First-principles data

Compound	Case	Method	Remark	Result
underdense amorphous InGaZnO4 of density 5.24 g/cm³	Zn atom (bonded to 4 O; 3.40 Å from the defect) at interstitial H (charge -1; as H on metal; nearest metals Zn at 1.6 Å, Zn at 1.7 Å, In at 3.3 Å, Zn at 3.4 Å and Zn at 3.4 Å)	LAK on r2SCAN geometries	such values missed their lab check; a learned potential made the glass; usually not the lowest form at this charge	quadrupole coupling C_Q of ⁶⁷Zn -16.5 MHz
a-InZnO (In:Zn = 1:3)	Zn atom (bonded to 4 O; 2.68 Å from the defect) (the lower in coupling of 2 such) at interstitial H (charge +1; as a hydroxyl; nearest metals Zn at 2.5 Å, Zn at 2.5 Å, Zn at 2.5 Å, Zn at 2.6 Å and Zn at 2.7 Å)	r2SCAN meta-GGA	such values missed their lab check; a learned potential made the glass; the sign means little, as η is near 1	quadrupole coupling C_Q of ⁶⁷Zn -16.6 MHz; field-gradient asymmetry η 0.95